GaAlNP (P3m1) by SevenNet-l3i5 (machine-learned potential) => Voigt–Reuss–Hill shear modulus 34.41 GPa, Young's modulus (Voigt–Reuss–Hill average) 91.50 GPa, elastic stiffness coefficient c11 126.9 GPa, elastic stiffness coefficient c12 60.77 GPa, elastic stiffness coefficient c13 63.45 GPa, elastic stiffness coefficient c33 190.5 GPa
Zn₃Mg₄O₇ (C2/m) by MACE-MPA-0 (machine-learned potential) => Voigt–Reuss–Hill shear modulus 88.75 GPa, Young's modulus (Voigt–Reuss–Hill average) 225.0 GPa, ν (Hill average) 0.268, longitudinal wave velocity of the polycrystalline aggregate 7.578 km s⁻¹, transverse sound velocity vt of the polycrystalline aggregate 4.268 km s⁻¹, Debye temperature from elastic constants 659.1 K
Pt₂S₂SeTe (Cm) by PET-OMat-S (machine-learned potential) (remark: doubtful: it relaxed to a cell whose proportions differ from the given one's by over 8%) => Voigt–Reuss–Hill shear modulus 21.03 GPa, Young's modulus (Voigt–Reuss–Hill average) 50.84 GPa, ν (Hill average) 0.208, longitudinal wave velocity of the polycrystalline aggregate 2.621 km s⁻¹, transverse sound velocity vt of the polycrystalline aggregate 1.591 km s⁻¹, Debye temperature from elastic constants 186.8 K
Al3InN4 (P-43m) by DFT-PBEsol => Voigt–Reuss–Hill shear modulus 95.91 GPa, Young's modulus (Voigt–Reuss–Hill average) 244.8 GPa, AlN–InN mixing energy (F-43m endmembers as reference) 48.41 meV per atom, ν (Hill average) 0.276, hardness (Vickers, empirical estimate) 14.48 GPa, longitudinal wave velocity of the polycrystalline aggregate 8.293 km s⁻¹
Al₈P₄SbAs₃ (R3m) by SevenNet-l3i5 (machine-learned potential) => Voigt–Reuss–Hill shear modulus 32.60 GPa, Young's modulus (Voigt–Reuss–Hill average) 84.23 GPa, elastic stiffness coefficient c11 119.9 GPa, elastic stiffness coefficient c12 47.91 GPa, elastic stiffness coefficient c13 38.20 GPa, elastic stiffness coefficient c33 119.3 GPa
AlScGa₄Y₂N₈ (P3m1) by PET-MAD-S 1.6 (machine-learned potential) => Voigt–Reuss–Hill shear modulus 34.51 GPa, Young's modulus (Voigt–Reuss–Hill average) 96.21 GPa, elastic stiffness coefficient c11 247.3 GPa, elastic stiffness coefficient c12 93.35 GPa, elastic stiffness coefficient c13 98.92 GPa, elastic stiffness coefficient c33 289.1 GPa
AuCoSi₂ (Pmn2₁) by PET-OMat-S (machine-learned potential) => Voigt–Reuss–Hill shear modulus 28.78 GPa, Young's modulus (Voigt–Reuss–Hill average) 80.94 GPa
CoFeMn (I4mm) by MEAM (force field) => Voigt–Reuss–Hill shear modulus 56.48 GPa, Young's modulus (Voigt–Reuss–Hill average) 153.3 GPa, elastic stiffness coefficient c11 200.0 GPa, elastic stiffness coefficient c12 175.6 GPa, elastic stiffness coefficient c13 157.8 GPa, elastic stiffness coefficient c33 229.0 GPa
ordered Sr₀.₂₅Ca₀.₇₅O (C2/m) by MACE-MPA-0+D3(BJ) (machine-learned potential) => Voigt–Reuss–Hill shear modulus 75.08 GPa, Young's modulus (Voigt–Reuss–Hill average) 183.1 GPa
SnGeS₃Se (C2/m) by DFT (LDA) (remark: doubtful: differences from other cells or methods may come from unequal k-meshes, smearings or other settings) => Voigt–Reuss–Hill shear modulus 29.08 GPa, Young's modulus (Voigt–Reuss–Hill average) 72.74 GPa
In2Al6As5N3 (Pm) by PET-MAD-S 1.6 (machine-learned potential) => Voigt–Reuss–Hill shear modulus 49.04 GPa, Young's modulus (Voigt–Reuss–Hill average) 125.1 GPa, highest Gamma-point phonon wavenumber of the calculated cell 694.9 cm-1, ν (Hill average) 0.275, hardness (Vickers, empirical estimate) 7.405 GPa, longitudinal wave velocity of the polycrystalline aggregate 5.876 km s⁻¹
PtCuAl3 (P3m1) by EAM (force field) (remark: doubtful: it relaxed to a cell whose proportions differ from the given one's by over 8%) => Voigt–Reuss–Hill shear modulus 12.61 GPa, Young's modulus (Voigt–Reuss–Hill average) 36.10 GPa, elastic stiffness coefficient c11 108.5 GPa, elastic stiffness coefficient c12 99.77 GPa, elastic stiffness coefficient c13 59.99 GPa, elastic stiffness coefficient c33 130.8 GPa